Computed values

With DFT (PBE), we obtain for ordered Zn₁.₅Mg₁.₅N₂ (P2/m, #10) a harmonic average of the effective mass of holes over crystal directions of 0.356 m0, an isotropic shear modulus μ (Hill approximation) of 40.39 GPa, a Hill-averaged Young's modulus of 106.8 GPa, a VRH Poisson's ratio of 0.323 and a longitudinal wave speed cL in a polycrystal of 5.958 km/s.

With DFT (PBE), we obtain for PbSnZr2O6 (P4/mmm) (remark: doubtful) a harmonic average of the effective mass of holes over crystal directions of 0.440 m0.